TiMoPd (space group P4/nmm, No. 129) | DFT (PBEsol) | elastic constant C$_{33}$ 268.7 GPa | elastic constant C$_{44}$ 88.14 GPa | ν$_H$ 0.316 | longitudinal wave velocity of the polycrystalline aggregate 5.827 km s⁻¹ | aggregate shear-wave velocity V$_S$ 3.020 km s⁻¹ | θ$_D$ from the mean sound velocity 407.1 K
Cd$_2$ScGe (space group P4/mmm, No. 123) | DFT-LDA | elastic constant C$_{33}$ 113.4 GPa | elastic constant C$_{44}$ 40.98 GPa | ν$_H$ 0.295 | longitudinal wave velocity of the polycrystalline aggregate 4.313 km s⁻¹ | aggregate shear-wave velocity V$_S$ 2.325 km s⁻¹ | θ$_D$ from the mean sound velocity 290.4 K
Ca2RhAgN (space group P4/mmm) | DFT (PBEsol) | elastic constant C$_{33}$ 339.0 GPa | elastic constant C$_{44}$ 33.78 GPa | direction-averaged ω$_p$ 4.640 eV | basal-plane Drude plasma energy ħω_p 2.818 eV | ω$_p$ ∥ c 6.979 eV | direction-averaged ρλ 14.74 10⁻¹⁶ Ω m²
K2AgOBr (space group #123) | DFT (PBEsol) | elastic constant C$_{33}$ 141.8 GPa | elastic constant C$_{44}$ 13.00 GPa | ν$_H$ 0.264 | longitudinal wave velocity of the polycrystalline aggregate 3.812 km s⁻¹ | aggregate shear-wave velocity V$_S$ 2.159 km s⁻¹ | θ$_D$ from the mean sound velocity 247.4 K
Zr$_2$Ta$_2$Au (space group I4/mmm, No. 139) | DFT (PBEsol) | elastic constant C$_{33}$ 169.2 GPa | elastic constant C$_{44}$ 67.26 GPa | direction-averaged ω$_p$ 4.400 eV | basal-plane Drude plasma energy ħω_p 4.693 eV | ω$_p$ ∥ c 3.744 eV | direction-averaged ρλ 10.39 10⁻¹⁶ Ω m²
ordered Cd$_{0.25}$Zn$_{0.75}$O (space group P-4m2, No. 115) | DFT (PBEsol) | elastic constant C$_{33}$ 161.3 GPa | elastic constant C$_{44}$ 42.35 GPa | ν$_H$ 0.397 | longitudinal wave velocity of the polycrystalline aggregate 5.377 km s⁻¹ | aggregate shear-wave velocity V$_S$ 2.222 km s⁻¹ | θ$_D$ from the mean sound velocity 320.3 K
Li$_2$RhO$_2$F (space group P-3m1, No. 164) | DFT (PBEsol) | elastic constant C$_{33}$ 145.6 GPa | elastic constant C$_{44}$ 38.31 GPa | ν$_H$ 0.305 | longitudinal wave velocity of the polycrystalline aggregate 5.719 km s⁻¹ | aggregate shear-wave velocity V$_S$ 3.031 km s⁻¹ | θ$_D$ from the mean sound velocity 483.3 K
TiNbGaC (space group P6$_3$mc, No. 186) | DFT (PBEsol) | elastic constant C$_{33}$ 282.9 GPa | elastic constant C$_{44}$ 129.6 GPa | ν$_H$ 0.233 | longitudinal wave velocity of the polycrystalline aggregate 6.945 km s⁻¹ | aggregate shear-wave velocity V$_S$ 4.099 km s⁻¹ | θ$_D$ from the mean sound velocity 565.3 K
CoPtSi$_4$ (space group P4/mmm, No. 123) | BEEF-vdW | elastic constant C$_{33}$ 216.3 GPa | elastic constant C$_{44}$ 58.45 GPa | ν$_H$ 0.364 | longitudinal wave velocity of the polycrystalline aggregate 5.596 km s⁻¹ | aggregate shear-wave velocity V$_S$ 2.588 km s⁻¹ | θ$_D$ from the mean sound velocity 356.1 K
Pb4SSeTe2 (space group R-3m, #166) | DFT (PBEsol) | elastic constant C$_{33}$ 70.62 GPa | elastic constant C$_{44}$ 46.73 GPa | ν$_H$ 0.261 | longitudinal wave velocity of the polycrystalline aggregate 3.273 km s⁻¹ | aggregate shear-wave velocity V$_S$ 1.863 km s⁻¹ | θ$_D$ from the mean sound velocity 198.3 K
KAuI$_2$ (space group P6$_3$/mmc, No. 194) | DFT (PBEsol) | elastic constant C$_{33}$ 19.15 GPa | elastic constant C$_{44}$ 0.52 GPa | ν$_H$ 0.428 | longitudinal wave velocity of the polycrystalline aggregate 1.540 km s⁻¹ | aggregate shear-wave velocity V$_S$ 0.545 km s⁻¹ | θ$_D$ from the mean sound velocity 48.71 K
In$_3$GaAlN$_5$ (space group R3m, No. 160) | DFT (PBEsol) | elastic constant C$_{33}$ 313.5 GPa | elastic constant C$_{44}$ 54.68 GPa | ν$_H$ 0.311 | hardness (Vickers, empirical estimate) 9.983 GPa | longitudinal wave velocity of the polycrystalline aggregate 6.215 km s⁻¹ | aggregate shear-wave velocity V$_S$ 3.256 km s⁻¹
Y$_2$SnN$_2$ (space group I4/mmm, No. 139) | DFT (PBEsol) | elastic constant C$_{33}$ 137.8 GPa | elastic constant C$_{44}$ 24.58 GPa | direction-averaged ω$_p$ 4.248 eV | basal-plane Drude plasma energy ħω_p 5.063 eV | in-plane ρλ product 16.89 10⁻¹⁶ Ω m² | product of resistivity and electron mean free path along the c direction 155.5 10⁻¹⁶ Ω m²
SrZn$_2$Al$_2$ (space group P4/mmm, No. 123) | WC | elastic constant C$_{33}$ 113.5 GPa | elastic constant C$_{44}$ 61.15 GPa | ν$_H$ 0.197 | longitudinal wave velocity of the polycrystalline aggregate 5.339 km s⁻¹ | aggregate shear-wave velocity V$_S$ 3.281 km s⁻¹ | θ$_D$ from the mean sound velocity 397.1 K
NaBiF4 (space group P4/mmm, #123) | DFT (PBEsol) | elastic constant C$_{33}$ 90.68 GPa | elastic constant C$_{44}$ 14.60 GPa | ν$_H$ 0.311 | longitudinal wave velocity of the polycrystalline aggregate 4.079 km s⁻¹ | aggregate shear-wave velocity V$_S$ 2.135 km s⁻¹ | θ$_D$ from the mean sound velocity 293.3 K
ScPd$_4$ZnGa$_2$ (space group P4/mmm, No. 123) | DFT (PBEsol) | elastic constant C$_{33}$ 170.4 GPa | elastic constant C$_{44}$ 67.77 GPa | ν$_H$ 0.390 | longitudinal wave velocity of the polycrystalline aggregate 4.639 km s⁻¹ | aggregate shear-wave velocity V$_S$ 1.967 km s⁻¹ | θ$_D$ from the mean sound velocity 269.7 K